Computed values

Crystal & Space group & System & Theory & Remark & Result \\
\hline
Be1 Mn1 Se2 & P-4m2, No. 115 & two-up, one-down spin sequence & EV93 & - & highest spin magnetic moment among all atomic sites 4.221 μ_B \\
Ag5 Hf4 Zr1 & P4/mmm, No. 123 & - & HSE06 & doubtful & near-Fermi-level density of states (DOS, window half-width ≈ 0.2 eV) 0.845 states/eV per atom \\
wurtzite beryllium selenide & - & - & mTASK & - & electron effective mass 0.37 m₀ \\
Hg3 Pb1 S1 Se3 & P3m1, No. 156 & - & HSE06 & - & volume 30.9 Å^3/atom \\
NpBr3 (neptunium tribromide) & P6_3/m, No. 176 & - & HISS & - & highest spin magnetic moment among all atomic sites 3.853 μ_B \\
Al1 B2 V2 & Cmmm, No. 65 & - & PBEsol & - & total magnetic moment per atom 0.19 μB per atom \\
Ga2BN3 & Imm2 & at 5 GPa & r2SCAN & - & volume 9.2 Å^3/atom \\
Cd1 Pb3 S1 Se3 & Cm, No. 8 & - & HSE06 & - & bulk modulus K 49 GPa \\